First-principles data

DFT (r2SCAN) gives rosiaite (PbSb₂O₆) a specific heat cv at 298 K of 0.309 J/(g K).